Formula; Symmetry; System; Theory; Remark; Result
Si:Hf0.75Zr0.25O2 in the antipolar Pbca phase, 3.12 cation% Si; -; no applied stress, one SQS realization with cell contents Hf23Zr8SiO64; r²SCAN+rVV10; not checked against measurements; "shortest edge length of the pseudo-cubic unit cell 4.991 Å; middle pseudocubic lattice parameter 5.055 Å; pseudocubic long-axis length 5.213 Å"
amorphous In-Ga oxide (In:Ga = 1:5); -; "Ga atom (bonded to 4 O; 2.74 Å from the defect) at interstitial H (charge -1; as a hydroxyl; nearest metals Ga at 2.4 Å, In at 2.6 Å, Ga at 2.7 Å, Ga at 2.9 Å and Ga at 2.9 Å)"; LAK on r²SCAN geometries; "such values missed their lab check; a learned potential made the glass; metals trap two of the electrons, and in HSE06 such forms are almost never as stable as charge +1"; ⁷¹Ga quadrupolar coupling constant C_Q -13.8 MHz
product complex (PC) for the ligand exchange Rh(CH2CHCH2)3(g) + GeH4(g) → RhH(CH2CHCH2)2(g) + GeH3CH2CHCH2(g); -; calculated as a singlet; PBE0-D3(BJ)//ωB97X-D3(BJ); not checked against measurements; relative enthalpy at 298 K (vs. separated reactants) -12.0 kJ mol⁻¹
amorphous multicomponent oxide with In, Ga and Zn cations in a mole ratio of 5:1:3; -; "In atom (bonded to 5 O; 2.18 Å from the defect) at an O vacancy holding one H (charge -1; as H on metal; the missing O was bonded to 4 In; nearest metals In at 1.7 Å, In at 1.8 Å, In at 2.2 Å, In at 2.4 Å and Zn at 3.2 Å)"; HSE06 on r²SCAN geometries; "such values missed their lab check, which had only other elements; a learned potential made the glass; it may ionize in a larger cell; metals trap two of the electrons, and in HSE06 such forms are almost never as stable as charge +1"; ¹¹⁵In quadrupolar coupling constant C_Q 203 MHz
aluminum nitride; P63mc; Co_Al at a c-type screw threading dislocation, screw dislocation, b = [0001], line parallel to b, lowest-energy core configuration found, 1 defect per 10.0 Å of dislocation length; r2SCAN; -; "dNN(Co) at the dislocation core, q = -1 1.90 Å; Löwdin charge on Co at the dislocation core in charge state -1 0.96 e; Hirshfeld μ(Co), core site, charge state -1 0.95 Bohr magnetons; separation between the most favourable binding site and the centre of the dislocation core in charge state -1 1.5 Å; excess Voronoi volume of its most stable site in the clean dislocation core, for charge state -1 3.8 %"
rutile-type TiO2 with 2 Al and 1 Mo substituted on the Ti sublattice per 8-formula-unit cell; -; lowest-energy atomic arrangement found, Imm2 after optimization at zero stress, referred to ideal rutile axes a ≤ b; LDA; "not checked against measurements; functionals give different space groups; the cell is polar, so this may be a frozen ferroelectric's response; undoped rutile TiO2 comes out much too soft; includes local shifts around the defects"; formal-charge ionic polarization 7.7 μC/cm2
a-InZnO (In:Zn = 2:1); -; O atom (bonded to 2 In and 3 Zn at 2.08 to 2.30 Å), no defects, quench #3; r²SCAN with semicore states; "such values missed their lab check; a learned potential made the glass; the sign means little, as η is near 1"; ¹⁷O quadrupole coupling C_Q (eQV_zz/h) 1.85 MHz
a-Ga2O3; -; Ga atom (bonded to 5 O at 1.87 to 2.08 Å), no defects, quench #8; LAK on r²SCAN geometries; "such values missed their lab check; a learned potential made the glass"; ⁷¹Ga quadrupolar coupling constant C_Q 29.8 MHz
monolayer hexagonal BN (h-BN), freestanding; -; recoil ejection of B from the surface, highest-lying B (3 B-N bonds to the surface) kicked 25° from the outward normal at a random open azimuth, 4.06 nm² in-plane cell, 0 K; HSE06 on r²SCAN geometries; not checked against measurements; energy required to fully detach neutral B without re-optimisation of any atomic positions 17.37 eV
In dangling bond (backed by two P and one O) with Mg in place of the In near the interface of Al2O3 on In-terminated InP(001); -; 0.4 Å into InP from interface 1 (cation-terminated top (001) face of InP, in contact with Al2O3); r2SCAN; "one site in one model; includes a wider rearrangement of the stack; not checked against measurements"; passivation reaction energy (negative if exothermic) exchanging atoms with hcp Mg and tetragonal In (Fermi level at mid-gap of InP) -1.48 eV
α-alumina; R-3c; (Zn_Al + V_Al) complex, charge -1, spin 3/2, about C1 symmetry, nucleus: O with 4 Al at 1.86 to 2.07 Å, 2.28 Å from the atom with the most spin; PBEsol on HSE06 geometries; the ground state is unsure; "¹⁷O A_iso -7.61 MHz; ¹⁷O anisotropic HFCC A_aniso (A∥ = A_iso + 2A_aniso) -7.65 MHz; ¹⁷O quadrupolar coupling constant CQ 3.09 MHz; net unpaired spin inside the atomic Voronoi polyhedron 0.140 electrons"
elementary step AlH2(N(CH3)2)* → AlH(N(CH3)2)* + H* over the Al/Ru-terminated RuAl(110) slab; -; -; rev-vdW-DF2; "this method missed its lab check; the top lies below the separated reactants or products"; "energy barrier for the surface reaction from the adsorbed initial state 0.04 eV; transition-state level on the energy profile, with the gas-phase reactant as zero -3.78 eV"
amorphous multicomponent oxide with In, Ga and Zn cations in a mole ratio of 1:4:1; -; nearest metal to an H on metal at an O vacancy holding two H (charge +2); HSE06 on r²SCAN geometries; "such values missed their lab check; a learned potential made the glass; some sites include a lasting rearrangement of the glass"; "magnitude of the ⁷¹Ga quadrupole coupling constant C_Q, averaged over 7 sites where the metal is Ga 21.0 MHz; magnitude of the weakest ⁷¹Ga NMR quadrupolar coupling C_Q among 7 such Ga sites 16.8 MHz; absolute ⁷¹Ga C_Q (highest of 7 sites where that metal is Ga) 26.4 MHz; standard deviation (1σ) of the magnitude of the ⁷¹Ga quadrupolar coupling constant C_Q over 7 sites where that atom is Ga 3.2 MHz"
molybdenum; Im-3m; H_i–P_Mo defect pair, 108-site supercell, pair separation 4.21 Å, 1 common host neighbor, H coordinated by 4 Mo; RPBE on rescaled r²SCAN geometries; "not checked against measurements; may not be converged with the k-mesh"; binding energy of the complex (positive if association is favoured) 0.033 eV
polar orthorhombic (Pca21) ZrO2 with Y on 12.5% of the cation sites and W on 6.25% of the cation sites; -; stress-free, one quasi-random Zr26Y4W2O64 cell, lowest unconstrained path found for polarization reversal in 32 formula units; HSE06 on r²SCAN+rVV10 geometries; -; theoretical band gap (at the transition state) 4.0 eV
Hf(NH2)2I2···NH3 precursor complex on the gas-phase protolysis pathway to Hf(NH2)3I + HI; -; calculated as a singlet; r²SCAN-D4//ωB97X-D3(BJ); not checked against measurements; relative enthalpy at 298 K (vs. separated reactants) -80.7 kJ mol⁻¹